Simulation summary

With DFT-r2SCAN, we obtain for Cr1 Ti1 V1 (I4mm, tetragonal) a ħω_p (intraband, unscreened) of 3.98 eV, an unscreened plasma energy (minimum over polarisation directions) of 2.80 eV, an energy of the lowest plasmon mode of 9.63 eV, a solar absorptance of an opaque sample of 44 %, a T_vis of a 10 nm film of 20 % and a width of the hyperbolic region of 0.00 eV.